[r2SCAN+rVV10] fluorinated α-Al2O3(0001), with 15.3 bridging F per nm², band of the Al-F stretch of F bonded to two Al (mixed with the skeletal bend at Al bonded to three F and three O; motion of the slab's own bonds; 20 modes per cell), A_cell = 1.4 nm² (remark: such values missed their lab check in r2SCAN+rVV10): harmonic wavenumber (intensity-weighted mean) = 651 cm-1
[DFT (LDA)] Pca2₁ Hf0.5Zr0.5O2 with 9.38% Zn on cation sites, compensated by vacancies on 4.69% of O sites, cell and ions relaxed to zero stress, single Zr15Hf14Zn3O61 SQS cell, single-domain state, 1 along the long axis, 3 along P measured from the fluorite phase (remark: not checked against measurements; linear only in small strains): elastic constant C11 = 337 GPa, elastic constant C22 = 355 GPa, elastic constant C33 = 353 GPa, elastic constant C23 = 123 GPa, elastic constant C13 = 114 GPa, elastic constant C12 = 146 GPa
[harmonic transition-state theory on r2SCAN+rVV10//rev-vdW-DF2] dissociation of adsorbed CH3CCCCH3 into adsorbed CH3CCCCH2 and H on Mo(110) (remark: the same calculation in rev-vdW-DF2 missed its lab check on barriers): log10 of the forward rate constant in s⁻¹ (200 °C) = 7.5, log10 of the forward rate constant in s⁻¹ (300 °C) = 8.5, log10 of the forward rate constant in s⁻¹ (400 °C) = 9.1, log10 of the backward rate constant in s⁻¹ (300 °C, per site at unit coverages) = 6.2
[r2SCAN with half a core hole] amorphous In-Ga-Zn oxide (In:Ga:Zn = 1:2:1), O atom (neighbours Ga at 1.91 Å (which has 5 O), Ga at 1.94 Å (4 O), Zn at 2.04 Å (4 O), In at 2.14 Å (6 O)), defect-free, quenched sample 4, 1 eV broadening, energy scale calibrated to ZnO's measured peak (remark: not checked against measurements; a learned potential made the glass): peak cross-section of the O K-edge absorption (1st of 3 peaks) = 1.20 Mb, peak cross-section of the O K-edge absorption (2nd of 3 peaks) = 0.57 Mb, peak cross-section of the O K-edge absorption (3rd of 3 peaks) = 0.48 Mb
[PBE0-D3(BJ)//ωB97X-D3(BJ)] ICl2⁻ formation by electron attachment to gas-phase ICl3 with loss of a neutral chlorine atom (remark: not checked against measurements): thermochemical threshold energy at 0 K = -2.72 eV
[DFT (LDA)] Ca-Nb co-doped wurtzite GaN with 33.3% Ca and 16.7% Nb on the cation sites, single-domain, fully relaxed Ga24Ca16Nb8N48 supercell, one special quasi-random structure (remark: not checked against measurements): piezoelectric constant e31 = -0.42 C/m², piezoelectric constant e15 = -0.40 C/m², piezoelectric constant e31,f of a clamped film = -1.77 C/m²
[HSE06 on r2SCAN geometries] low-density amorphous InGaZnO4 (5.24 g/cm³), O atom (bonded to 2 In and 1 Ga; to 3 In without the defect; 3.65 Å from the defect) at interstitial H (charge -1; as a hydroxyl; nearest metals Zn at 2.5 Å, In at 2.5 Å, In at 2.6 Å, Zn at 2.6 Å and In at 3.6 Å) (remark: such values missed their lab check; a learned potential made the glass; metals trap two of the electrons, and in HSE06 such forms are almost never as stable as charge +1; includes a lasting rearrangement of the glass; the sign means little, as η is near 1): quadrupole coupling C_Q of ¹⁷O = 4.33 MHz
[binary-encounter-Bethe (BEB) theory on Hartree-Fock orbitals with an ωB97M-V threshold] gaseous Te(tBu)2, name: bis(tert-butyl)tellurium (remark: not checked against measurements): total electron-impact ionization cross section at 50 eV = 25.6 Å², total electron-impact ionization cross section at 70 eV = 26.7 Å², total electron-impact ionization cross section at 100 eV = 25.5 Å², total electron-impact ionization cross section at 200 eV = 19.7 Å², total electron-impact ionization cross section at 500 eV = 11.4 Å², total electron-impact ionization cross section at 1000 eV = 6.83 Å²
[transition-state theory on RPBE with PBEsol's prefactor] Rh/Rh(111), single adatom at an A-type step with alternating Rh and In edge atoms (remark: the same calculation in r2SCAN+rVV10 missed its lab check on barriers; the added element's arrangement is assumed): rate per path of hopping on the terrace (25 °C) = 9.8e+09 s⁻¹, rate per path of hopping on the terrace (100 °C) = 2.9e+10 s⁻¹, rate per path of hopping on the terrace (250 °C) = 1e+11 s⁻¹
[G0W0 from r2SCAN + r2SCAN relaxation energies] HfO2 [P42/nmc, #137], boron substitutional on hafnium (remark: the host's gap may be too narrow; the carriers probably lie mostly on the host's atoms; not converged with the cell's size; not checked against measurements): transition level above valence band (+3/+2) = 1.72 eV
[harmonic transition-state theory on RPBE//rev-vdW-DF2] the reaction Al(C2H5)3Cl* → Al(C2H5)2Cl* + C2H5* on Al/Sc-terminated Al3Sc(111): log10 of the forward rate constant in s⁻¹ (200 °C) = 6.9, log10 of the forward rate constant in s⁻¹ (300 °C) = 7.9, log10 of the forward rate constant in s⁻¹ (400 °C) = 8.6, log10 of the backward rate constant in s⁻¹ (300 °C, per site at unit coverages) = 4.5
[DFT (r2SCAN)] coincidence interface of Al(111) with N-terminated TiN(111), surface cell ratio 13:12, misorientation 16.1°, ε1 = -1.7% and ε2 = -1.7% in TiN (remark: an idealized interface; the clean interface may be only metastable): shortest Al-N distance across the interface = 1.94 Å, shortest Al-Ti distance across the interface = 2.93 Å
[r2SCAN molecular dynamics] β-Si3N4(0001) with 6.0 F and 6.0 NH per nm², recoil ejection of SiF from the surface, kick 25° from the outward normal at a random open azimuth to the group SiF as a whole, which has 3 Si-N bonds to the surface and whose Si lies 1.28 Å below the highest atom, 1.50 nm² cell at 0 K, one trajectory after a recoil of 21.89 eV: largest displacement in the slab (as the SiF comes clear) = 2.03 Å
[DFT (PBEsol)] Ca-Zr co-doped wurtzite AlN with 8.33% Ca and 8.33% Zr on the cation sites, (0001) thin film under 0% biaxial strain, one quasirandom Al40Ca4Zr4N48 supercell, monodomain state (remark: the same calculation in r2SCAN+rVV10 missed its lab check): piezoelectric constant d33,f of a clamped film (along its normal) = 7.00 pm/V
[PBEsol on r2SCAN+rVV10 geometries] W-doped 180° (010) domain wall (W on the Hf site) in the polar orthorhombic Pca2_1 phase of Hf0.5Zr0.5O2, Pbca-type DW (tetragonal-mode reversal, no polar-layer shift), alternating (001) cation planes, charge state +2, defect site (0, 0, 0) of the nonpolar parent, 53 Å² of DW per defect, DW migration with O crossing the cation plane (remark: not checked against measurements): barrier for the same area of wall without the defect = 0.729 eV
[DFT (r2SCAN)] amorphous mixed oxide of indium, gallium and zinc in the atomic proportions 3:1:2, In atom (bonded to 6 O; 3.67 Å from the defect) at interstitial H (charge -1; as H on metal; nearest metals In at 1.8 Å, Ga at 2.2 Å, Zn at 2.3 Å, In at 3.1 Å and In at 3.3 Å) (remark: not checked against measurements; a learned potential made the glass; usually not the lowest form at this charge; without the cell's charged background, about 0.2 eV higher per unit of positive charge; with the core hole its sign may differ): initial-state In 1s binding-energy shift (relative to its element's mean in the defect-free film) = -0.16 eV, initial-state In 1s binding-energy shift (relative to the same atom without the defect) = -0.12 eV